First-principles data

At the r2SCAN on HSE06 geometries level, a hydrogen–aluminum defect pair (H_i–Al_Hf) in ferroelectric orthorhombic HfO2 (charge -1, spin 1/2, about C1 symmetry, nucleus: O with 4 Hf at 2.10 to 2.27 Å, 2.27 Å from the atom with the most spin) (remark: this charge is never the stable one; the electron may be partly the host's own; in a test radical the isotropic part was over 25% off the all-electron value) shows a ¹⁷O Fermi contact term of -18.9 MHz and a uniaxial hyperfine constant b of the oxygen-17 nucleus (A∥ = a + 2b) of -6.98 MHz.
At the PBEsol on HSE06 geometries level, technetium substituting for zirconium in m-ZrO2 (charge -1, spin 1, about C1 symmetry, nucleus: O with 1 Tc at 2.00 Å and 2 Zr at 2.06 to 2.10 Å, 2.0 Å from the atom with the most spin) shows a ¹⁷O Fermi contact term of -0.78 MHz, a uniaxial hyperfine constant b of the oxygen-17 nucleus (A∥ = a + 2b) of -3.28 MHz, a ¹⁷O nuclear quadrupole coupling e²Qq/h of -2.37 MHz and a Voronoi spin population of the atom of 0.081 electrons.
At the DD-PBE0 on HSE06 geometries level, Os on Al's site in alpha-Al2O3 (space group R-3c) (charge -2, spin 1/2, about C1 symmetry, nucleus: O with 3 Al at 1.74 to 1.89 Å and 1 Os at 2.39 Å, 2.39 Å from the atom with the most spin) (remark: this charge is never the stable one) shows a ¹⁷O Fermi contact term of -146 MHz, a uniaxial hyperfine constant b of the oxygen-17 nucleus (A∥ = a + 2b) of -20.8 MHz, a ¹⁷O nuclear quadrupole coupling e²Qq/h of 2.20 MHz and a Voronoi spin population of the atom of 0.142 electrons.